Crystal  Case  Theory  Remark  Absolute height of the 1st of 3 peaks in the oxygen K-edge absorption spectrum [Mb]  σ_abs at O K-edge peak 2 of 3 [Mb]  O K-edge absorption cross section at the 3rd of 3 peaks [Mb]
InGaZnO4 (amorphous, quench rate = 3 K/ps)  O atom (neighbours Ga at 1.83 Å (which has 5 O), In at 2.08 Å (6 O), In at 2.12 Å (5 O)), pristine, quenched model 5, 1 eV broadening, energies calibrated against the measured ZnO peak  r2SCAN with a full core hole  not checked against measurements; a learned potential made the glass  0.84  0.91  0.83